| crystal | system | functional | remark | result |
|---|---|---|---|---|
| α-cristobalite SiO2(101) with 4.9 Si-CH3 per nm² | etch step (*O)3Si(CH3) + HF(g) → (*O)3SiF + CH4(g) (HF replacing CH3), 1.63 nm² cell | HSE06-D3(BJ)//r2SCAN+rVV10 | not checked against measurements | pre-reaction adsorption energy, negative for a bound state -0.42 eV; energy of reaction between the separated reactants and the separated products -1.52 eV; energy of the adsorbed product state with respect to the separated reactants -1.60 eV; desorption energy (E_des) of the gas-phase product 0.08 eV |
| GaF3(01-12) at its fivefold site | ligand transfer F* + TiCl4 → Cl* + TiFCl3, which hands Cl to a top Ga atom (originally bonded to 5 F), lateral cell area of 2.01 nm² | r2SCAN+rVV10 | not checked against measurements | pre-reaction adsorption energy, negative for a bound state -1.68 eV; energy of the adsorbed product state with respect to the separated reactants -1.01 eV |
| otherwise H-covered 4H-SiC(000-1) with bilayer steps | reaction NH3(g) → NH2* + H* (dissociative adsorption) at two neighbouring atoms of a step's edge (bare Si and bare Si), 2.62 nm² cell | r2SCAN+rVV10 | not checked against measurements; a structure isn't fully relaxed; its electronic state is in doubt | adsorption energy prior to reaction, negative for binding -1.16 eV; E_rxn (product vs. separated reactants) -3.50 eV |
| bare silicon (001) wafer surface, 2×1 reconstructed | reaction SiH2Cl2(g) → SiHCl2* + H* (dissociative adsorption) at the two atoms of one dimer (bare Ge and bare Ge), 2.36 nm² slab cell | RPBE//r2SCAN+rVV10 | not checked against measurements | adsorption energy prior to reaction, negative for binding 0.08 eV; E_rxn (product vs. separated reactants) -0.90 eV |